DFT results

| Formula | Space group | Method | Remark | Energy of formation [eV/atom] |
|---|---|---|---|---|
| LiLuNiPb | F-43m | r2SCAN | - | -0.43 |
| Hf₃Ru₄N₇ | C2/m | HSE06 | - | -0.60 |
| Ti₅Si | Cmmm | MACE-MPA-0 (machine-learned potential) | - | -0.28 |
| Cr₈Sn | I4/mmm | PET-OMat-S (machine-learned potential) | - | 0.36 |
| Cu₃AgO₄ | Pmmm | HSE06 | doubtful: it includes the strain energy of another functional's geometry | -0.24 |
| BiTeF | P6₃mc | r²SCAN+D3(BJ) | - | -1.22 |
| Al₅WCo₄ | P4/mmm | LDA | doubtful: it includes the strain energy of another functional's geometry | -0.50 |
| SrSnN2O8 | C2/m | vdW-DF | doubtful: it includes the strain energy of another functional's geometry | -0.81 |